Calculated properties

Formula & System & Theory & Remark & Result \\
\hline
amorphous InGaZnO$_4$ generated with a cooling rate of 270 K/ps & O atom (neighbours Ga at 1.84 Å (which has 4 O), Zn at 2.02 Å (4 O), In at 2.03 Å (4 O); 3.01 Å from the defect) at an O vacancy (charge 0; the missing O was bonded to 1 In and 2 Zn; nearest metals Zn at 1.7 Å, Zn at 1.7 Å, In at 2.5 Å, Ga at 3.6 Å and Zn at 3.6 Å), 1 eV line broadening, absolute energy scale set by the measured peak of ZnO & r2SCAN with a full core hole & not checked against measurements; a learned potential made the glass & peak cross-section of the O K-edge absorption (1st of 5 peaks) 0.41 Mb; peak cross-section of the O K-edge absorption (2nd of 5 peaks) 1.16 Mb; peak cross-section of the O K-edge absorption (3rd of 5 peaks) 0.65 Mb; peak cross-section of the O K-edge absorption (4th of 5 peaks) 0.57 Mb; peak cross-section of the O K-edge absorption (5th of 5 peaks) 0.48 Mb \\
In-Ga-Zn oxide (amorphous, 1:4:1 metal atomic ratio) & O atom (neighbours Ga at 1.84 Å (which has 4 O), Zn at 2.03 Å (4 O), In at 2.07 Å (5 O)), defect-free, melt-quenched sample 6, broadened by 1 eV, energy scale aligned to the experimental peak of ZnO & LAK with a full core hole on r2SCAN geometries & not checked against measurements; a learned potential made the glass & peak cross-section of the O K-edge absorption (1st of 3 peaks) 0.95 Mb; peak cross-section of the O K-edge absorption (2nd of 3 peaks) 0.81 Mb; peak cross-section of the O K-edge absorption (3rd of 3 peaks) 0.76 Mb \\
In-Ga-O in the amorphous phase (In:Ga at. ratio 1:1) & O atom (neighbours Ga at 1.89 Å (which has 5 O), In at 2.16 Å (6 O), In at 2.20 Å (6 O), In at 2.37 Å (5 O)), defect-free, melt-quenched sample 8, broadened by 1 eV, energy scale aligned to the experimental peak of ZnO & LAK with a full core hole on r2SCAN geometries & not checked against measurements; a learned potential made the glass & peak cross-section of the O K-edge absorption (1st of 2 peaks) 1.24 Mb; peak cross-section of the O K-edge absorption (2nd of 2 peaks) 0.75 Mb \\
amorphous In-Zn oxide (In:Zn = 1:2) & O atom (neighbours Zn at 1.95 Å (which has 4 O), Zn at 2.03 Å (4 O), Zn at 2.06 Å (4 O), In at 2.18 Å (6 O)), defect-free, quenched sample 6, 1 eV broadening, energy scale calibrated to ZnO's measured peak & r2SCAN with half a core hole & not checked against measurements; a learned potential made the glass & peak cross-section of the O K-edge absorption (1st of 2 peaks) 1.18 Mb; peak cross-section of the O K-edge absorption (2nd of 2 peaks) 1.13 Mb \\
amorphous Ga-Zn oxide (Ga:Zn = 1:5) & O atom (neighbours Ga at 1.86 Å (which has 4 O), Zn at 2.00 Å (4 O), Zn at 2.01 Å (4 O), Zn at 2.16 Å (4 O)), defect-free, quenched sample 3, 1 eV broadening, energy scale calibrated to ZnO's measured peak & r2SCAN with a full core hole & not checked against measurements; a learned potential made the glass & peak cross-section of the O K-edge absorption (1st of 3 peaks) 0.98 Mb; peak cross-section of the O K-edge absorption (2nd of 3 peaks) 1.01 Mb; peak cross-section of the O K-edge absorption (3rd of 3 peaks) 0.56 Mb \\
In-Ga-Zn oxide (amorphous, 1:2:1 metal atomic ratio) & O atom (of a hydroxyl; neighbours Ga at 1.87 Å (which has 4 O), Zn at 2.02 Å (4 O); H at 0.970 Å; 0.97 Å from the defect) at interstitial H (charge +1; as a hydroxyl; nearest metals Ga at 2.5 Å, Zn at 2.5 Å, Zn at 2.6 Å, In at 2.8 Å and Ga at 3.0 Å), 1 eV line broadening, absolute energy scale set by the measured peak of ZnO & r2SCAN with a full core hole & not checked against measurements; a learned potential made the glass & peak cross-section of the O K-edge absorption (1st of 2 peaks) 1.16 Mb; peak cross-section of the O K-edge absorption (2nd of 2 peaks) 1.37 Mb \\
In-Ga-O in the amorphous phase (In:Ga at. ratio 1:2) & O atom (neighbours Ga at 1.86 Å (which has 4 O), Ga at 1.87 Å (5 O), Ga at 1.91 Å (4 O); 3.06 Å from the defect) at an O vacancy (charge +2; the missing O was bonded to 2 Ga; nearest metals Ga at 1.9 Å, Ga at 2.7 Å, Ga at 2.8 Å, In at 2.8 Å and Ga at 3.1 Å), 1 eV line broadening, absolute energy scale set by the measured peak of ZnO & LAK with a full core hole on r2SCAN geometries & not checked against measurements; a learned potential made the glass & peak cross-section of the O K-edge absorption (1st of 2 peaks) 1.24 Mb; peak cross-section of the O K-edge absorption (2nd of 2 peaks) 0.81 Mb \\
In-Zn-O in the amorphous phase (In:Zn at. ratio 1:5) & O atom (neighbours Zn at 1.92 Å (which has 4 O), Zn at 1.94 Å (4 O), Zn at 1.96 Å (4 O), Zn at 2.02 Å (4 O)), defect-free, melt-quenched sample 2, broadened by 1 eV, energy scale aligned to the experimental peak of ZnO & r2SCAN with half a core hole & not checked against measurements; a learned potential made the glass & peak cross-section of the O K-edge absorption (1st of 2 peaks) 0.99 Mb; peak cross-section of the O K-edge absorption (2nd of 2 peaks) 1.06 Mb \\
amorphous In-Ga-Zn oxide (In:Ga:Zn = 3:1:1) & O atom (of a hydroxyl; neighbours In at 2.18 Å (which has 6 O), In at 2.23 Å (5 O), In at 2.32 Å (5 O); H at 0.998 Å; 1.0 Å from the defect) at interstitial H (charge +1; as a hydroxyl; nearest metals In at 2.6 Å, Ga at 2.7 Å, In at 2.7 Å, In at 2.9 Å and In at 3.0 Å), 1 eV broadening, energy scale calibrated to ZnO's measured peak & r2SCAN with a full core hole & not checked against measurements; a learned potential made the glass & peak cross-section of the O K-edge absorption (1st of 3 peaks) 0.88 Mb; peak cross-section of the O K-edge absorption (2nd of 3 peaks) 0.95 Mb; peak cross-section of the O K-edge absorption (3rd of 3 peaks) 1.30 Mb \\
amorphous Ga-Zn oxide (Ga:Zn = 1:1) & O atom (neighbours Ga at 1.87 Å (which has 4 O), Ga at 1.90 Å (5 O), Zn at 1.96 Å (4 O)), defect-free, quenched sample 2, 1 eV broadening, energy scale calibrated to ZnO's measured peak & LAK with a full core hole on r2SCAN geometries & not checked against measurements; a learned potential made the glass & peak cross-section of the O K-edge absorption (1st of 3 peaks) 1.04 Mb; peak cross-section of the O K-edge absorption (2nd of 3 peaks) 0.88 Mb; peak cross-section of the O K-edge absorption (3rd of 3 peaks) 0.54 Mb \\
In-Zn-O in the amorphous phase (In:Zn at. ratio 5:1) & O atom (neighbours In at 2.11 Å (which has 6 O), Zn at 2.14 Å (5 O), In at 2.15 Å (5 O), In at 2.20 Å (6 O)), defect-free, melt-quenched sample 4, broadened by 1 eV, energy scale aligned to the experimental peak of ZnO & r2SCAN with half a core hole & not checked against measurements; a learned potential made the glass & peak cross-section of the O K-edge absorption (1st of 3 peaks) 1.12 Mb; peak cross-section of the O K-edge absorption (2nd of 3 peaks) 0.90 Mb; peak cross-section of the O K-edge absorption (3rd of 3 peaks) 0.92 Mb \\
In-Ga-Zn oxide (amorphous, 3:2:1 metal atomic ratio) & O atom (neighbours Ga at 1.90 Å (which has 5 O), Zn at 1.93 Å (4 O), Zn at 1.97 Å (5 O), In at 2.64 Å (5 O); 2.66 Å from the defect) at an O vacancy (charge +2; the missing O was bonded to 2 In, 1 Ga and 1 Zn; nearest metals In at 2.4 Å, In at 2.5 Å, Ga at 2.6 Å, Zn at 2.9 Å and Zn at 3.0 Å), 1 eV line broadening, absolute energy scale set by the measured peak of ZnO & r2SCAN with a full core hole & not checked against measurements; a learned potential made the glass & peak cross-section of the O K-edge absorption (1st of 3 peaks) 1.38 Mb; peak cross-section of the O K-edge absorption (2nd of 3 peaks) 0.53 Mb; peak cross-section of the O K-edge absorption (3rd of 3 peaks) 0.72 Mb \\
In-Ga-O in the amorphous phase (In:Ga at. ratio 2:1) & O atom (neighbours Ga at 1.83 Å (which has 4 O), Ga at 1.88 Å (4 O), In at 2.45 Å (7 O), In at 2.62 Å (6 O)), defect-free, melt-quenched sample 1, broadened by 1 eV, energy scale aligned to the experimental peak of ZnO & r2SCAN with half a core hole & not checked against measurements; a learned potential made the glass & peak cross-section of the O K-edge absorption (1st of 3 peaks) 1.12 Mb; peak cross-section of the O K-edge absorption (2nd of 3 peaks) 1.09 Mb; peak cross-section of the O K-edge absorption (3rd of 3 peaks) 0.58 Mb \\
In-Ga-Zn oxide (amorphous, 2:1:3 metal atomic ratio) & O atom (of a hydroxyl; neighbours Zn at 2.05 Å (which has 4 O), In at 2.20 Å (6 O), In at 2.50 Å (6 O); H at 0.970 Å; 0.97 Å from the defect) at interstitial H (charge +1; as a hydroxyl; nearest metals Zn at 2.4 Å, In at 2.5 Å, Zn at 2.7 Å, In at 2.7 Å and Ga at 3.0 Å), 1 eV line broadening, absolute energy scale set by the measured peak of ZnO & r2SCAN with half a core hole & not checked against measurements; a learned potential made the glass; includes a lasting rearrangement of the glass & peak cross-section of the O K-edge absorption (1st of 3 peaks) 1.07 Mb; peak cross-section of the O K-edge absorption (2nd of 3 peaks) 1.13 Mb; peak cross-section of the O K-edge absorption (3rd of 3 peaks) 1.00 Mb \\
Ga-Zn-O in the amorphous phase (Ga:Zn at. ratio 1:2) & O atom (neighbours Ga at 1.81 Å (which has 4 O), Zn at 1.88 Å (4 O), Zn at 2.06 Å (5 O)), defect-free, quenched sample 6, rearranged to a lower-energy structure, broadened by 1 eV, energy axis aligned to the experimental ZnO peak & r2SCAN with half a core hole & not checked against measurements; a learned potential made the glass & peak cross-section of the O K-edge absorption (1st of 3 peaks) 1.10 Mb; peak cross-section of the O K-edge absorption (2nd of 3 peaks) 0.74 Mb; peak cross-section of the O K-edge absorption (3rd of 3 peaks) 0.57 Mb \\
Ga-Zn-O in the amorphous phase (Ga:Zn at. ratio 5:1) & O atom (neighbours Ga at 1.83 Å (which has 4 O), Ga at 1.90 Å (4 O), Zn at 1.95 Å (4 O)), defect-free, melt-quenched sample 7, broadened by 1 eV, energy scale aligned to the experimental peak of ZnO & LAK with a full core hole on r2SCAN geometries & not checked against measurements; a learned potential made the glass & peak cross-section of the O K-edge absorption (the only peak) 1.12 Mb \\
amorphous In-Zn oxide (In:Zn = 1:1) & O atom (neighbours Zn at 1.89 Å (which has 4 O), Zn at 1.96 Å (5 O), In at 2.06 Å (5 O)), defect-free, quenched sample 5, 1 eV broadening, energy scale calibrated to ZnO's measured peak & r2SCAN with a full core hole & not checked against measurements; a learned potential made the glass & peak cross-section of the O K-edge absorption (1st of 4 peaks) 0.80 Mb; peak cross-section of the O K-edge absorption (2nd of 4 peaks) 0.92 Mb; peak cross-section of the O K-edge absorption (3rd of 4 peaks) 0.47 Mb; peak cross-section of the O K-edge absorption (4th of 4 peaks) 0.50 Mb \\
Ga-Zn-O in the amorphous phase (Ga:Zn at. ratio 2:1) & O atom (neighbours Ga at 1.83 Å (which has 4 O), Zn at 1.86 Å (4 O), Zn at 1.95 Å (4 O)), defect-free, melt-quenched sample 6, broadened by 1 eV, energy scale aligned to the experimental peak of ZnO & r2SCAN with half a core hole & not checked against measurements; a learned potential made the glass & peak cross-section of the O K-edge absorption (1st of 2 peaks) 0.85 Mb; peak cross-section of the O K-edge absorption (2nd of 2 peaks) 1.33 Mb \\
In-Zn-O in the amorphous phase (In:Zn at. ratio 2:1) & O atom (neighbours In at 2.07 Å (which has 6 O), In at 2.09 Å (5 O), In at 2.11 Å (6 O)), defect-free, melt-quenched sample 2, broadened by 1 eV, energy scale aligned to the experimental peak of ZnO & LAK with a full core hole on r2SCAN geometries & not checked against measurements; a learned potential made the glass & peak cross-section of the O K-edge absorption (1st of 4 peaks) 0.81 Mb; peak cross-section of the O K-edge absorption (2nd of 4 peaks) 0.71 Mb; peak cross-section of the O K-edge absorption (3rd of 4 peaks) 0.69 Mb; peak cross-section of the O K-edge absorption (4th of 4 peaks) 0.68 Mb \\
In-Ga-Zn oxide (amorphous, 2:3:1 metal atomic ratio) & O atom (neighbours In at 2.17 Å (which has 5 O), In at 2.21 Å (6 O), In at 2.21 Å (5 O), In at 2.23 Å (6 O)), defect-free, melt-quenched sample 7, broadened by 1 eV, energy scale aligned to the experimental peak of ZnO & r2SCAN with half a core hole & not checked against measurements; a learned potential made the glass & peak cross-section of the O K-edge absorption (1st of 3 peaks) 1.26 Mb; peak cross-section of the O K-edge absorption (2nd of 3 peaks) 0.67 Mb; peak cross-section of the O K-edge absorption (3rd of 3 peaks) 0.92 Mb \\
In-Ga-Zn oxide (amorphous, 1:3:2 metal atomic ratio) & O atom (of a hydroxyl; neighbours In at 2.09 Å (which has 5 O), In at 2.16 Å (6 O); H at 0.986 Å; 0.99 Å from the defect) at interstitial H (charge +1; as a hydroxyl; nearest metals Ga at 2.4 Å, In at 2.5 Å, In at 2.5 Å, Zn at 2.7 Å and Ga at 2.9 Å), 1 eV line broadening, absolute energy scale set by the measured peak of ZnO & r2SCAN with a full core hole & not checked against measurements; a learned potential made the glass & peak cross-section of the O K-edge absorption (1st of 4 peaks) 0.64 Mb; peak cross-section of the O K-edge absorption (2nd of 4 peaks) 1.23 Mb; peak cross-section of the O K-edge absorption (3rd of 4 peaks) 1.04 Mb; peak cross-section of the O K-edge absorption (4th of 4 peaks) 0.44 Mb \\
In-Ga-Zn oxide (amorphous, 2:1:2 metal atomic ratio) & O atom (of a hydroxyl; neighbours Zn at 1.94 Å (which has 4 O), In at 2.06 Å (5 O); H at 0.987 Å; 0.99 Å from the defect) at interstitial H (charge +1; as a hydroxyl; nearest metals Zn at 2.5 Å, In at 2.7 Å, Zn at 2.7 Å, In at 2.8 Å and In at 3.5 Å), 1 eV line broadening, absolute energy scale set by the measured peak of ZnO & LAK with a full core hole on r2SCAN geometries & not checked against measurements; a learned potential made the glass; includes a lasting rearrangement of the glass & peak cross-section of the O K-edge absorption (the only peak) 1.48 Mb \\
In-Ga-Zn oxide (amorphous, 2:2:1 metal atomic ratio) & O atom (neighbours Ga at 1.89 Å (which has 5 O), Zn at 2.01 Å (5 O), In at 2.07 Å (6 O), In at 2.15 Å (6 O)), defect-free, melt-quenched sample 5, broadened by 1 eV, energy scale aligned to the experimental peak of ZnO & LAK with a full core hole on r2SCAN geometries & not checked against measurements; a learned potential made the glass & peak cross-section of the O K-edge absorption (1st of 3 peaks) 1.23 Mb; peak cross-section of the O K-edge absorption (2nd of 3 peaks) 0.62 Mb; peak cross-section of the O K-edge absorption (3rd of 3 peaks) 0.67 Mb \\
In-Ga-Zn oxide (amorphous, 4:1:1 metal atomic ratio) & O atom (neighbours In at 2.07 Å (which has 6 O), In at 2.16 Å (6 O), In at 2.23 Å (6 O), In at 2.41 Å (6 O)), defect-free, melt-quenched sample 7, broadened by 1 eV, energy scale aligned to the experimental peak of ZnO & r2SCAN with half a core hole & not checked against measurements; a learned potential made the glass & peak cross-section of the O K-edge absorption (1st of 2 peaks) 0.97 Mb; peak cross-section of the O K-edge absorption (2nd of 2 peaks) 1.07 Mb \\